compound; case; functional; result
transition state of the gas-phase ligand exchange PtH(CH3)2Cp + AlH3 → PtH2(CH3)Cp + AlH2(CH3); singlet path, step 2 of 2; ωB97X-D3(BJ); "modulus of the imaginary frequency ω‡ 132 1/cm; d(Pt–Al) of the additional bond between the reactants 2.65 Å; Mayer bond order of the extra platinum–aluminum bond connecting the two reactant fragments 0.32; total Hirshfeld charge of the reactant 1 fragment 0.12 e"
transition state of the gas-phase ligand exchange Ru(acac)2(CO)2 + AlCl3 → Ru(acac)Cl(CO)2 + Al(acac)Cl2; "singlet path, step 2 of 2; acac: acetylacetonate"; ωB97X-D3(BJ); "modulus of the imaginary frequency ω‡ 32 1/cm; total Hirshfeld charge of the reactant 1 fragment 0.37 e"
transition state of the gas-phase ligand exchange Sc(MeCp)3 + Al(CH3)3 → Sc(MeCp)2(CH3) + Al(MeCp)(CH3)2; singlet path, step 1 of 2; ωB97X-D3(BJ); "modulus of the imaginary frequency ω‡ 89 1/cm; total Hirshfeld charge of the reactant 1 fragment 0.13 e"